Calculated properties

HfTi3 (space group P4/mmm), (110) surface, 8.5 Å film | DFT (LDA) | density of states N(E) averaged over approximately EF ± 0.2 eV: 1.607 states/eV per atom